crystal & symmetry & theory & remark & energy relative to the composition-weighted average of Ba$_{2}$Au and Sr$_{2}$Au in their P$\bar{3}$m1 forms [meV per atom] \\
\hline
monoclinic AuSrBa & P2/m, No. 10 & MS0 & doubtful & 3.490 \\